Calculated properties

According to r2SCAN meta-GGA, the (100) surface of TiSiO4 (Cmmm) (12.6 Å film) has an electron affinity of 6.27 eV.

According to r2SCAN meta-GGA, tetragonal Al3 Cu1 Ni1 Pt1(110) (P4mm, #99) (6.3 Å film) has a density of states within about 0.2 eV of the Fermi level of 0.357 states/eV per atom.

At the r2SCAN meta-GGA level, trigonal Ag1 Al1(10$\bar{1}$0) (P$\bar{3}$m1, #164) (10.3 Å film) (remark: doubtful: it includes the strain energy of another functional's geometry) shows a surface energy of 0.86 J/m2.

At the DFT (PBEsol) level, the point defect V$_\text{S}^{0}$ in a sheet of In2 S1 Se1 (36-atom cell) shows a height between the outermost atoms of 5.478 Å, a mean outward shift of the defect site's first shell of neighbours of -0.249 Å and a largest shift of a host atom of 0.283 Å.

At the r2SCAN meta-GGA level, tetragonal Ga2 S4 Zn1 (I$\bar{4}$2m, #121) shows a formation energy of -0.89 eV/atom.

At the DFT-LDA level, rhombohedral Al1 Ga1 In2 O6 (R3, #146) shows a mean electron effective mass of 0.21 m_e.

According to DFT (PBEsol), HgMgS2 (P4/mmm) has a volume of 19.2 Å³/atom.

At the PBE+D3(BJ) level, a nanosheet of monoclinic Mo1 Se1 Te1 (Cm, #8) (3 layers) (remark: doubtful) shows an ionization energy of 4.25 eV.

According to MACE-MPA-0 (machine-learned potential), tetragonal As2 B1 In1 (P$\bar{4}$m2, #115) has a volume of 20.9 Å³/atom.

At the DFT (PBEsol) level, the (110) surface of LuYOsAg (F-43m) (9.7 Å film) shows a mean distance to the nearest neighbour of 2.842 Å, a distance between the film's outermost nuclei of 7.438 Å and a shortest distance between two atoms of 2.738 Å.

According to r2SCAN meta-GGA, the point defect S$_\text{Se}^{0}$ (site 2 of 2) in rhombohedral Cd2 S1 Se1 (R3m, #160) (32-atom cell, from the pure elements) has a formation energy of -0.10 eV.

According to DFT (PBEsol), a (100) film of RhCo (about 8 Å thick ({0001} on the underlying hexagonal axes), with Ru for the outermost Co) has a work function of 5.36 eV.

According to DFT (PBE), tetragonal Al1 Mn1 Ni1 Pd1(110) (P4mm, #99) (4.2 Å film) has a density of states within about 0.2 eV of the Fermi level of 0.555 states/eV per atom, a spin polarisation near the Fermi level of -19.95 % and a largest spin moment on one atom of 3.745 μB.

At the r2SCAN meta-GGA level, C substituting for N (site 3 of 5) in Ga3Al3N5P (P3m1) (1 in 15) shows a lattice constant a of 3.237 Å, a lattice constant c of 16.21 Å, a mean distance from the doped site to its 4 nearest neighbours of 1.935 Å and a change in volume per atom of 0.138 %.

According to DFT (PBE), the (11-20) surface of ScTlS2 (P63/mmc) (9.5 Å film) has an electron affinity of 2.80 eV.

At the rSCAN level, a neutral Se vacancy in NaCuSe (P4/nmm) (24-atom cell, from the pure elements) (remark: doubtful: it includes the strain energy of another functional's geometry) shows a formation energy of 2.78 eV.